DFT results

| Formula | System | Functional | Remark | Segregation energy at the most stable site, relative to a substitutional site in bulk Mo (negative = favorable segregation) [eV] |
|---|---|---|---|---|
| Si atom at the Σ3 twist boundary on the (110) plane of bcc Mo | 1 solute atom per 0.84 nm² | DFT (PBEsol) | the same calculation in r2SCAN missed its lab check | -0.11 |